First-principles data

| compound | symmetry | system | functional | remark | result |
|---|---|---|---|---|---|
| Zr2NbO6 | P-3m1 | (0001)-plane biaxial strain: +3.6%, cell clamped out of plane | WC | doubtful: the average over energy may be far from the value at the Fermi level itself, and can even change the other way | electronic DOS in a window of about ±0.2 eV centered on the Fermi energy 0.723 states/eV per atom |
| ZrTaN2 | P3m1 | P = 1.5 GPa | PBE | - | electronic DOS in a window of about ±0.2 eV centered on the Fermi energy 0.715 states/eV per atom; ⟨vF⟩ 2.899 10⁵ m/s |
| HgKI3 | Pm-3m | - | r2SCAN | - | electronic DOS in a window of about ±0.2 eV centered on the Fermi energy 0.236 states/eV per atom |
| SnCu2Ag | F-43m | - | r2SCAN | - | electronic DOS in a window of about ±0.2 eV centered on the Fermi energy 0.208 states/eV per atom; ⟨vF⟩ 12.96 10⁵ m/s |
| CuCdO2 | P4/mmm | - | rev-vdW-DF2 | - | electronic DOS in a window of about ±0.2 eV centered on the Fermi energy 0.194 states/eV per atom; ⟨vF⟩ 6.134 10⁵ m/s |
| α′-InAg3 | - | - | LDA | doubtful | electronic DOS in a window of about ±0.2 eV centered on the Fermi energy 0.284 states/eV per atom |
| Co2EuAs2 | I4/mmm | - | PBE | doubtful | electronic DOS in a window of about ±0.2 eV centered on the Fermi energy 0.969 states/eV per atom; degree of spin polarisation around EF 44.84 % |
| ReSTe | R3m | - | PBE+D3(BJ) | - | electronic DOS in a window of about ±0.2 eV centered on the Fermi energy 0.599 states/eV per atom; ⟨vF⟩ 4.196 10⁵ m/s |
| FeNiAsBr | P3m1 | - | PBEsol | - | electronic DOS in a window of about ±0.2 eV centered on the Fermi energy 1.164 states/eV per atom; ⟨vF⟩ 1.926 10⁵ m/s; degree of spin polarisation around EF -34.05 %; maximum atom-resolved spin moment 2.215 μ_B |
| SnZrV2H2 | Pmm2 | - | PW91 | - | electronic DOS in a window of about ±0.2 eV centered on the Fermi energy 0.525 states/eV per atom |
| NbPb2BiO6 | P4/mmm | - | PBEsol | - | electronic DOS in a window of about ±0.2 eV centered on the Fermi energy 0.225 states/eV per atom |
| PdCuAuBi | F-43m | at 5 GPa | PBEsol | - | electronic DOS in a window of about ±0.2 eV centered on the Fermi energy 0.252 states/eV per atom; ⟨vF⟩ 8.824 10⁵ m/s |